{"formula": "cubic chromium nitride", "case": "substitutional Sc on the Cr site (Sc_{Cr}), 1 in 16", "xc": "DFT-r2SCAN", "remark": "not the ground state", "density of states within about 0.4 eV of the Fermi level [states/eV per atom]": 0.434, "spin polarisation near the Fermi level [%]": 83.12, "net spin moment of the cell [μB]": 43.8, "largest spin moment on one atom [μB]": 2.619}
{"formula": "Cu3SbSe4", "sg": "P-43m", "case": "neutral Cu vacancy, 32-atom cell", "xc": "DFT (LDA)", "density of states within about 0.4 eV of the Fermi level [states/eV per atom]": 0.514}
{"formula": "orthorhombic Ni₂PtB", "sg": "#63", "xc": "v2-sregTM", "density of states within about 0.4 eV of the Fermi level [states/eV per atom]": 0.699}
{"formula": "ScZr7", "sg": "Immm", "case": "neutral Zr vacancy (next to 2 Sc and 9 Zr), 24-atom cell", "xc": "DFT-HSE06", "density of states within about 0.4 eV of the Fermi level [states/eV per atom]": 0.759}
{"formula": "hexagonal InAgNi₂", "sg": "#187", "case": "substitutional Zn on the In site (Zn_{In}) (9-fold site), 1 in 9", "xc": "DFT-HSE06", "density of states within about 0.4 eV of the Fermi level [states/eV per atom]": 0.466}
{"formula": "Ca4Pt3Ag", "sg": "R-3m", "xc": "r2SCAN+SOC", "density of states within about 0.4 eV of the Fermi level [states/eV per atom]": 0.321}
{"formula": "orthorhombic CoFe₇B₄", "sg": "#38", "xc": "AM05", "density of states within about 0.4 eV of the Fermi level [states/eV per atom]": 0.852, "spin polarisation near the Fermi level [%]": -19.52, "largest spin moment on one atom [μB]": 2.062}
{"formula": "trigonal Ti₆O", "sg": "#163", "case": "substitutional Se on the O site (Se_{O}), 1 in 6", "xc": "SOGGA", "density of states within about 0.4 eV of the Fermi level [states/eV per atom]": 0.886}